Relaxed structures from a DFT study of the aqueous cleavage of the Ge-Ge bond of Ge(GeH3)2(OH)-GeH3 (a cluster model of germanium) by water (helped by H3PO4); 3 further explicit waters

They can include metastable forms and fragments. Learned potentials proposed many of the starting structures.

The reactants' complex (4 Ge, 21 H, 9 O and 1 P atoms, singlet), relaxed in B3LYP-D4 in a continuum of water:
35
pbc="F F F"
O -0.916 1.674 0.582
Ge -2.395 0.656 -0.14
Ge -2.782 -1.184 1.426
Ge -1.528 -0.029 -2.318
Ge -4.152 2.35 -0.179
O 2.226 0.579 -2.205
O 0.821 -0.531 2.609
P 1.584 -0.578 1.322
O 1.256 -1.961 0.599
O 3.136 -0.622 1.667
O 1.323 0.565 0.347
O -0.736 1.576 3.148
O 4.689 -1.512 -0.265
O 2.47 -2.06 -1.788
H -0.947 1.76 1.599
H -1.705 -2.27 1.272
H -4.16 -1.786 1.083
H -2.803 -0.665 2.874
H -0.569 -1.22 -2.162
H -0.794 1.152 -2.982
H -2.725 -0.443 -3.194
H -3.747 3.506 -1.113
H -5.45 1.702 -0.693
H -4.377 2.895 1.244
H 1.878 0.643 -1.278
H 1.503 0.895 -2.768
H -0.118 0.798 3.05
H 1.653 -2.055 -0.314
H 3.746 -0.911 0.918
H -0.196 2.291 3.519
H 0.012 1.221 0.419
H 5.202 -0.82 -0.71
H 4.015 -1.798 -0.925
H 2.333 -1.14 -2.141
H 2.252 -2.678 -2.502

The products' complex (4 Ge, 21 H, 9 O and 1 P atoms, singlet), relaxed in B3LYP-D4 in a continuum of water:
35
pbc="F F F"
O -0.938 -1.462 0.873
Ge 0.805 -1.309 1.44
Ge 1.873 -3.494 1.193
Ge 0.674 0.013 3.487
Ge 1.914 -0.948 -3.635
O -2.013 2.632 2.281
O -1.402 0.289 -2.268
P -1.337 1.276 -1.157
O -2.088 2.593 -1.512
O 0.124 1.725 -0.779
O -2.008 0.744 0.175
O -2.052 4.445 0.262
O 1.575 -0.169 0.198
O -1.122 -2.377 -1.668
H -0.242 -2.655 -1.965
H 3.372 -3.363 1.506
H 1.672 -3.968 -0.258
H 1.212 -4.481 2.17
H -0.693 -0.229 4.145
H 1.804 -0.408 4.441
H 0.831 1.498 3.115
H 3.175 -1.287 -4.45
H 1.899 -1.808 -2.356
H 0.659 -1.261 -4.467
H -1.997 1.89 1.64
H -1.173 2.561 2.762
H -1.233 4.965 0.226
H -2.055 3.355 -0.821
H 0.71 0.986 -0.389
H -0.996 -1.944 0.004
H -1.986 3.899 1.089
H 1.922 -0.656 -0.568
H -1.612 -0.151 0.505
H 1.93 0.539 -3.249
H -1.204 -1.44 -1.969

An intermediate (4 Ge, 21 H, 9 O and 1 P atoms, singlet), relaxed in B3LYP-D4 in a continuum of water:
35
pbc="F F F"
O -1.71 0.471 0.727
Ge -0.386 0.534 2.028
Ge -0.589 -1.425 3.486
Ge -0.064 2.869 2.694
Ge 1.561 -2.861 0.383
O 1.988 -0.79 -2.559
O -0.776 1.436 -3.103
P -0.125 2.17 -1.957
O 0.364 3.612 -2.44
O 1.079 1.503 -1.332
O -1.202 2.532 -0.847
O -1.648 -1.777 -0.883
O 1.052 0.191 0.862
O -0.526 -1.072 -3.073
H 0.481 -1.116 -2.905
H 0.791 -1.726 4.085
H -1.107 -2.602 2.649
H -1.592 -1.057 4.593
H 0.783 3.561 1.617
H -1.45 3.522 2.808
H 0.657 2.889 4.052
H 0.23 -3.672 0.051
H 2.414 -3.401 -0.845
H 2.125 -3.846 1.484
H 1.795 0.068 -2.107
H 2.272 -1.392 -1.85
H -1.661 -0.983 -0.295
H -0.265 4.08 -3.015
H 1.053 0.727 -0.017
H -0.981 -1.382 -2.2
H -1.043 -2.407 -0.448
H 1.267 -0.86 0.666
H -1.487 1.75 -0.286
H -2.604 0.499 1.107
H -0.695 -0.046 -3.129

An intermediate (4 Ge, 21 H, 9 O and 1 P atoms, singlet), relaxed in B3LYP-D4 in a continuum of water:
35
pbc="F F F"
O -0.732 -0.55 0.524
Ge 1.035 -0.68 1.022
Ge 1.601 -3.039 1.342
Ge 1.591 1.233 2.439
Ge -2.38 -2.203 2.836
O 1.377 -2.032 -2.414
O -1.36 1.086 -2.834
P -0.725 2.033 -1.753
O -1.194 3.439 -2.224
O 0.762 1.897 -1.635
O -1.456 1.764 -0.387
O 0.147 5.487 -1.429
O 1.795 -0.217 -0.667
O -1.241 -1.396 -2.008
H -1.132 -1.213 -1.037
H 1.224 -3.415 2.781
H 3.11 -3.217 1.106
H 0.785 -3.854 0.327
H 1.15 2.508 1.704
H 0.818 1.066 3.756
H 3.106 1.241 2.695
H -1.756 -2.2 4.308
H -3.884 -1.961 3.319
H -2.512 -3.793 2.745
H 1.606 -2.906 -2.06
H 0.39 -1.985 -2.383
H 0.312 5.46 -0.472
H -0.646 4.235 -1.894
H 1.405 0.651 -1.063
H -2.034 -1.947 -2.099
H 1.031 5.509 -1.832
H 1.69 -0.955 -1.381
H -1.21 0.874 0.045
H -1.32 -1.022 1.207
H -1.353 0.103 -2.584

An intermediate (4 Ge, 21 H, 9 O and 1 P atoms, singlet), relaxed in B3LYP-D4 in a continuum of water:
35
pbc="F F F"
O -0.875 -1.352 0.446
Ge 0.851 -1.161 1.17
Ge 1.848 -3.399 1.208
Ge 0.665 0.399 3.044
Ge 2.361 -2.367 -2.783
O -2.461 2.64 2.133
O -1.224 0.784 -2.554
P -1.169 1.645 -1.334
O -1.85 3.016 -1.567
O 0.291 1.958 -0.853
O -1.934 0.985 -0.111
O -1.914 4.633 0.386
O 1.573 -0.169 -0.191
O -0.725 -1.701 -2.14
H 0.295 -1.875 -2.328
H 1.743 -3.956 2.638
H 3.321 -3.285 0.787
H 1.069 -4.291 0.229
H -0.627 0.071 3.809
H 1.885 0.227 3.963
H 0.614 1.827 2.48
H 2.754 -2.214 -4.314
H 3.739 -1.847 -2.189
H 2.679 -3.916 -2.65
H -2.33 1.965 1.435
H -3.4 2.582 2.367
H -2.113 4.007 1.133
H -1.845 3.698 -0.783
H 0.838 1.129 -0.598
H -0.821 -1.703 -1.131
H -1.041 5.008 0.584
H 1.746 -0.719 -0.989
H -1.591 0.07 0.151
H -1.437 -1.962 0.952
H -0.916 -0.726 -2.398
